compound  system  theory  remark  theoretical doping-induced band gap change between the host-like band edges [eV]
Ge (Fd-3m) with As on 1.56% of the Ge sites (6.8×10²⁰ cm⁻³)  periodic array of neutral dopants, at the undoped r2SCAN lattice, no spin-orbit coupling, conduction band edge taken at L  r2SCAN  the same calculation in HSE06 missed its lab check; the band edge that is followed isn't the host's outermost in this method  -0.022
1.85 at.% Sn-substituted Ge (Fd-3m, impurity density 8.1×10²⁰ cm⁻³)  periodic array of neutral dopants, at the undoped r2SCAN lattice, no spin-orbit coupling, conduction band edge taken at L  r2SCAN  the same calculation in HSE06 missed its lab check; other states lie between the host-like edges; the band edge that is followed isn't the host's outermost in this method  -0.007
SiGe (space group F-43m) doped with 3.7×10²⁰ cm⁻³ B occupying 1.56% of the Si sublattice  ordered alloy, periodic array of neutral dopants, at the undoped r2SCAN lattice, no spin-orbit coupling  LAK on r2SCAN geometries  the same calculation in HSE06 missed its lab check  -0.011
1.85 at.% Ga-substituted Ge (Fd-3m, impurity density 8.1×10²⁰ cm⁻³)  periodic array of neutral dopants, at the undoped r2SCAN lattice, no spin-orbit coupling, conduction band edge taken at L  TASK on r2SCAN geometries  the same calculation in HSE06 missed its lab check; the band edge that is followed isn't the host's outermost in this method  -0.043
SnO2 (P42/mnm) with Ge on 3.12% of the Sn sites (8.6×10²⁰ cm⁻³)  periodic array of neutral dopants, at the undoped r2SCAN lattice, no spin-orbit coupling  HSE06 on r2SCAN geometries  this method missed its lab check  -0.102
4H-SiC (P63mc) with Al on 2.78% of the Si sites (1.3×10²¹ cm⁻³)  periodic array of neutral dopants, site beside 4 C (hexagonal), at the undoped r2SCAN lattice, site symmetry 3m, no spin-orbit coupling  HSE06 on r2SCAN geometries  this method missed its lab check; another form is close in energy, and other methods may prefer it  -0.116
As-doped 4H-SiC (P6₃mc, 1.56% of C sites substituted, 7.6×10²⁰ cm⁻³)  periodic array of neutral dopants, site beside 4 Si (hexagonal), at the undoped r2SCAN lattice, site symmetry 3m, no spin-orbit coupling  TASK on r2SCAN geometries  the same calculation in HSE06 missed its lab check; another form is close in energy, and other methods may prefer it  -0.131
H-doped SnO2 (P42/mnm, 2.08% of O sites substituted, 1.1×10²¹ cm⁻³)  periodic array of neutral dopants, at the undoped r2SCAN lattice, no spin-orbit coupling  LAK on r2SCAN geometries  the same calculation in HSE06 missed its lab check  0.248
7.6×10²⁰ cm⁻³ Te-doped SiC (polytype 3C, F-43m, C-site dopant fraction 1.56%)  periodic array of neutral dopants, at the undoped r2SCAN lattice, no spin-orbit coupling  r2SCAN  the same calculation in HSE06 missed its lab check  -0.151
InGaZnO4 (R3m) with Sc on 6.25% of the In sites (7.7×10²⁰ cm⁻³)  crystal with Ga and Zn in separate layers, periodic array of neutral dopants, at the undoped r2SCAN lattice, no spin-orbit coupling  LAK on r2SCAN geometries  the same calculation in HSE06 missed its lab check  0.069
Y-substituted ZnO (P63mc, Zn-site dopant fraction 2.78%, dopant concentration 1.2×10²¹ cm⁻³)  periodic array of neutral dopants, at the undoped r2SCAN lattice, no spin-orbit coupling  HSE06 on r2SCAN geometries  this method missed its lab check  -0.079
3C polytype of SiC (F-43m) with tellurium substituting for 6.25% of the carbon at a dopant density of 3.0×10²¹ cm⁻³  periodic array of neutral dopants, at the undoped r2SCAN lattice, no spin-orbit coupling  r2SCAN  the same calculation in HSE06 missed its lab check  -0.567